DFT results

When TaCuGa2 in P4/mmm is calculated with PET-OMat-S (machine-learned potential), the elastic constant C44 is 72.91 GPa, the Poisson's ratio (Hill average) is 0.276, the longitudinal speed of sound in a polycrystal is 4.652 km/s, the transverse speed of sound in a polycrystal is 2.586 km/s and the elastic Debye temperature is 347.8 K.
We ran LAK on trigonal C9Si7 in P3m1 (remark: doubtful: it includes the strain energy of another functional's geometry) and found that its energy of formation is 0.58 eV/atom.